## CsTlTcFCl5 (Imm2)
r²SCAN+SOC results
remark: doubtful: the cell and its end members may not have kept one structure
excess enthalpy over a mechanical mixture of I4mm Cs2TcFCl5 and I4mm Tl2TcFCl5: 9.701 meV atom⁻¹